Simulation summary

Ni₄Sr₃O₁₂ (space group P6̄m2) | r2SCAN+U | energy of formation: -1.4 eV/atom
MnNiS₂ (space group R3̄m) | r²SCAN | energy of formation: -0.6 eV/atom
Al(NO₃)(SeO₃)·6H₂O (space group R3) | r2SCAN+rVV10 | energy of formation: -1.1 eV/atom
2H-BaNiO3 (space group P63/mmc) | GGA-PBE | energy of formation: -1.7 eV/atom
defect chalcopyrite magnesium gallium selenide | HSE | energy of formation: -0.9 eV/atom
Pt₂KB₂ (space group I4/mmm) | GGA-PBE | energy of formation: -0.1 eV/atom
ZnSrOF₂ (space group Cmcm) | r2SCAN+rVV10 | energy of formation: -3.0 eV/atom
LiCoP3O9 (space group P1) | r2SCAN+U | energy of formation: -2.3 eV/atom